| Formula | Space group | Functional | ΔHf [eV/atom] |
|---|---|---|---|
| triclinic Hg₂Li₂GeTe₅ | P1, no. 1 | DFT-r2SCAN | -0.45 |